Simulation summary

Crystal & Case & Functional & Remark & Nuclear quadrupole coupling constant C_Q of ¹⁷O [MHz] \\
\hline
non-crystalline InGaZnO4 & O atom (bonded to 4 Zn; 2.00 Å from the defect) at interstitial H (charge +1; as a hydroxyl; nearest metals Zn at 2.3 Å, In at 2.5 Å, Zn at 2.6 Å, Ga at 2.6 Å and Zn at 2.8 Å) & LAK on r2SCAN geometries & such values missed their lab check; a learned potential made the glass; the sign means little, as η is near 1 & -2.50 \\